Simulation summary

crystal	space group	system	functional	remark	result
non-crystalline Si₃N₄ with 4.3 surface NH₂ and 4.3 surface NH per square nanometer	-	reaction N-H* + HfCp(NMe2)3 → N-Hf(C5H5)(NMe2)2* + HNMe2 (HfCp(NMe2)3 = (cyclopentadienyl)tris(dimethylamido)hafnium) at a full inhibitor layer of butylamine (bound by BuNH2 → C4H11N*; 1.7 per nm²), less one molecule per cell,, 1.16 nm² of surface per supercell	ωB97M-V//r2SCAN+rVV10	not checked against measurements; its edge-sharing tetrahedra may be unusually reactive; one patch of a glass that a learned potential made; the slab has a lower form	apparent activation energy relative to the separated reactants -0.24 eV; activation energy Ea referenced to the adsorbed state 1.07 eV; transition-state destabilization by the inhibitor (positive if raised), inhibited minus uninhibited surface at their respective best sites 0.30 eV; ΔE_rxn (separated reactants → separated products) -1.00 eV
H-covered Si0.75Ge0.25(001)-2×1, strained to the lattice of Si (−1.0%)	-	reaction H* + H* → H2(g) (recombinative desorption) at neighbouring atoms of two dimers in one row (Si-H and Ge-H), 2.36 nm² cell	r2SCAN+rVV10	one random arrangement of the alloy	d(H–H) at the TS (bond formed) 0.78 Å; TS bond length of the Si–H bond that is cleaved 2.34 Å; TS bond length of the Ge–H bond that is cleaved 2.41 Å; lower bound on the imaginary frequency of the transition state 193 cm-1
unsupported (-101) nanosheet comprising 8 cationic layers of m-Hf₀.₅Zr₀.₅O₂ (P21/c)	-	layer-by-layer Hf/Zr alternation, 1 O-to-NH substitution(s) per surface in a 35 Å² cell	r2SCAN+rVV10	not checked against measurements; sensitive to the arrangement of H; the k-mesh can miss a band edge	mean IE of the two faces 5.65 eV; EA (average of both surfaces) 1.92 eV; computed bandgap (counting any surface states) 3.7 eV
pseudomorphic Al0.25Ga0.75N on GaN(0001)	-	Al atom (bonded to 4 N at 1.85 to 2.13 Å; 2.0 Å from the defect's centre; 0.7 Å into the Al0.25Ga0.75N from the interface at the Ga face (0001) of GaN) at interstitial H (charge +1; 2.7 Å into the Al0.25Ga0.75N from the interface at the Ga face (0001) of GaN) in a stack	HSE06	one small model of the interface; the alloy is an ordered stand-in	IAO-derived net atomic charge q(Al) in the ground state 1.08 e
gaseous Ti(vinyl)(OMe)3⁻	-	doublet, anion of: trimethoxo(vinyl)titanium	ωB97X-D3(BJ)	-	center-to-ligand Ti-C separation 2.149 Å; shortest distance from the central titanium atom to a ligand oxygen atom 1.895 Å; longest center-to-ligand Ti–O distance 1.920 Å; smallest C–Ti–O bond angle 104 °; largest C–Ti–O bond angle 107 °; O-Ti-O bond angle (min.) 107 °
Ca-doped polar orthorhombic Hf₀.₅Zr₀.₅O₂ (Pca2₁) with Ca on 3.12% of cation sites and charge-compensating vacancies on 1.56% of O sites	-	(001) film with εxx = εyy = -1% in the film plane, one quasirandom Zr₁₆Hf₁₅CaO₆₃ supercell, monodomain, index 1 for the long axis, index 3 for the polarization direction relative to fluorite	r2SCAN+rVV10	not checked against measurements	piezoelectric stress constant e33 -1.10 C/m²; piezoelectric stress constant e31 -0.85 C/m²; piezoelectric stress constant e32 -1.64 C/m²; piezoelectric stress constant e15 -0.08 C/m²; piezoelectric stress constant e24 0.71 C/m²
amorphous Al₂O₃ with 7.2 OH/nm²	-	reaction [CHO2]* + MoO2Cl2 → Cl* + [CHO2]MoO2Cl* at a full inhibitor layer of HCOOH (bound by HCOOH + OH* → CHO2* + H2O; 4.5 per nm²), 1.11 nm² of surface per supercell	r2SCAN+rVV10	not checked against measurements; an unconfirmed saddle; one patch of a glass that a learned potential made; the slab has a lower form	apparent activation energy relative to the separated reactants 0.34 eV; activation energy Ea referenced to the adsorbed state 1.35 eV
4H-SiC (P63mc) with P on 2.08% of the C sites (1.0×10²¹ cm⁻³)	-	periodic array of neutral dopants, site beside 4 Si (hexagonal), at the undoped r2SCAN lattice, site symmetry 3m, no spin-orbit coupling	TASK on r2SCAN geometries	not checked against measurements; another form is close in energy, and other methods may prefer it	free electrons per dopant 1
reaction Mo(N(CH3)2)4(g) + 2/3 Si3H8(g) → MoSi2(s) + 4 CH3NCH2(g) + 14/3 H2(g)	-	-	rev-vdW-DF2	this method missed its lab check, putting depositions too far uphill	ZPE-uncorrected reaction energy (electronic energies only) 1.31 eV; free energy change of the reaction at 200 °C, 1 bar of each gas -3.80 eV; free energy change of the reaction at 300 °C, 1 bar of each gas -4.69 eV; free energy change of the reaction at 400 °C, 1 bar of each gas -5.60 eV
amorphous indium gallium oxide with an atomic In:Ga ratio of 2:1	-	In atom (bonded to 6 O; 3.97 Å from the defect) at interstitial H (charge +1; as a hydroxyl; nearest metals Ga at 2.4 Å, In at 2.7 Å, Ga at 2.8 Å, Ga at 3.0 Å and In at 3.2 Å)	HSE06 on r2SCAN geometries	such values missed their lab check, which had only other elements; a learned potential made the glass	¹¹⁵In NQCC (C_Q) 325 MHz
W(110)/a-Al₂O₃/W(110) MIM structure with 6.2 added oxygen atoms per nm²	-	W atom (bonded to 3 O at 2.04 to 2.14 Å and 5 W at 2.65 to 3.12 Å; in the electrode's outer plane) in a stack	PBEsol ΔSCF on r2SCAN geometries	atoms' shifts narrowly missed their lab check; one small model of the interface; the stack has a lower, rebuilt form	W 4f7/2 BE (vs. EF, calibrated to one measured line) 31.69 eV; relative W 4f binding energy (mean line inside the electrode set to zero) 0.54 eV; ΔEB(W 4f, initial state) relative to the electrode interior mean 0.64 eV; final-state component of the W 4f CLS (vs. mean line in the electrode interior) -0.10 eV
Pt	Fm-3m	in shear on (111) along [1-10], other stresses relaxed	PBEsol	sensitive to the electronic smearing	true shear stress τ at γ = 7% 1.95 GPa; true shear stress τ at γ = 10.5% 1.14 GPa
acetylacetone (enol) adsorbed on fluorinated monoclinic HfO2(001), with 7.6 bridging F per nm²	-	coverage 0.95 per nm², intact	r2SCAN+rVV10	one of several forms of this termination; the surface is metastable, as it has a lower form	net charge of the adsorbed species by Bader partitioning 0.10 e; ΔE_vac on adsorption -1.46 eV
free-standing defect-free H-phase MoS₂ monolayer with one Ag adatom, at 4% biaxial tensile strain	-	-	RPBE on r2SCAN+rVV10 geometries	not checked against measurements	energy barrier for passing through the monolayer from the landing site 3.89 eV
coincidence interface of Cu(111) with Ta-terminated trigonal Ta2N(0001)	-	surface cell ratio 13:9, misorientation 13.9°, ε1 = -1.2% and ε2 = -1.2% in Ta₂N	PBEsol	not checked against measurements; an idealized interface	work of separation between the interfacial Cu layer and the rest of the Cu 3.04 J/m^2
the reaction W(N(CH3)2)* → W* + N(CH3)2* on Si-terminated tetragonal WSi2(112)	-	-	rev-vdW-DF2	this method missed its lab check; the saddle has no imaginary mode on a rigid slab; the barrier may be too low, as DFT didn't follow the whole path	forward activation barrier from the adsorbed reactant 1.23 eV
amorphous gallium zinc oxide with an atomic Ga:Zn ratio of 2:1	-	O atom (bonded to 3 Ga and 1 Zn; to 3 Ga without the defect; 2.45 Å from the defect) at interstitial H (charge -1; as H on metal; nearest metals Ga at 1.7 Å, Ga at 1.8 Å, Ga at 3.2 Å, Ga at 3.3 Å and Ga at 3.6 Å)	r2SCAN	such values missed their lab check; a learned potential made the glass; usually not the lowest form at this charge; includes a lasting rearrangement of the glass	nuclear quadrupole coupling constant C_Q of ¹⁷O -2.51 MHz; EFG tensor asymmetry 0.39
free-standing (001) slab of polar orthorhombic (Pca21) ZrO₂ with 6 cation layers	-	polar c axis, in-plane lattice parameters relaxed, as-cut surface areas, clean surfaces, faces labeled by the as-cut polarization	r2SCAN+rVV10	not checked against measurements; the film left that phase as it relaxed, and what it became depends on the search	mean Bader charge of the cations in cation layer 1 from the face the polarization points toward 2.62 e; mean Bader charge of the cations in cation layer 2 from the face the polarization points toward 2.65 e; mean Bader charge of the cations in cation layer 3 from the face the polarization points toward 2.66 e; mean Bader charge of the cations in cation layer 4 from the face the polarization points toward 2.66 e; mean Bader charge of the cations in cation layer 5 from the face the polarization points toward 2.65 e; mean Bader charge of the cations in cation layer 6 from the face the polarization points toward 2.62 e
Mo-substitutional Bi in freestanding ML 2H-MoS₂	-	-	dielectric-dependent range-separated hybrid r2SCAN	a charge is only barely stable; such values missed their lab check	(2-/-) double acceptor level above the valence band 2.73 eV; (2-/-) double acceptor level below the conduction band 0.02 eV; ε(-1/-2) vs. vacuum -3.93 eV
an isolated pair of neutral Sb and Hg atoms	-	lowest electronic state found, relative to the separate atoms	scalar-relativistic CCSD(T)	not checked against measurements	E_int at R = 0.9 Å 547.2 eV; E_int at R = 1 Å 350.2 eV; E_int at R = 1.1 Å 225.8 eV; E_int at R = 1.2 Å 146.5 eV; E_int at R = 1.3 Å 94.92 eV; E_int at R = 1.4 Å 61.75 eV
amorphous indium zinc oxide with an atomic In:Zn ratio of 1:5	-	Zn atom (bonded to 4 O at 2.01 to 2.04 Å), quenched structure 1, no defects	r2SCAN with semicore states	such values missed their lab check; a learned potential made the glass	C_Q(⁶⁷Zn) -16.4 MHz
thermal ALD of Ni2Si on Ni-terminated δ-Ni2Si(100) (axes b < a < c) from Ni(iPr-dad)2, then SiH4	-	doses: 10 Pa for 2 s then 100 Pa for 10 s, with 5 s purges, iPr-dad: 1,4-diisopropyl-1,4-diazabutadiene	a mean-field microkinetic model on RPBE//rev-vdW-DF2 (worse than guessing on published processes)	this model missed its lab check; growth from the precursor alone may be false; the model has no sink for the precursor's carbon, so any that stays limits growth; saturation is unsure, as dense layers rebuild the surface; no growth of Ni2Si; that may be false, as this functional puts deposition too far uphill	net Ni loading per cycle at T = 400 °C 0.00 atoms/nm²; net Si loading per cycle at T = 400 °C 0.00 atoms/nm²
La₃N₆Nb₂	I4/mmm, tetragonal	r²SCAN geometry	r2SCAN + Boltzmann transport with a constant mean free path	not checked against measurements	[ρ(B) − ρ(0)]/ρ(0) (orbital, B ⊥ J, mean of three axes, Bλ = 100 T nm) 1.3 %; [ρ(B) − ρ(0)]/ρ(0) (orbital, B ⊥ J, mean of three axes, Bλ = 1000 T nm) 38 %; longitudinal orbital magnetoresistance Δρ/ρ at Bℓ = 100 T nm, averaged over three axes 0.53 %; longitudinal orbital magnetoresistance Δρ/ρ at Bℓ = 1000 T nm, averaged over three axes 8.6 %
gas-phase reaction SiMe3(NEt2) → SiMe2(NEt2) + Me	-	-	PBE0-D3(BJ)	-	bond dissociation enthalpy (BDE) at 298 K 364.2 kJ/mol; entropy change of the reaction at 298 K and 1 bar 165 J/(mol K)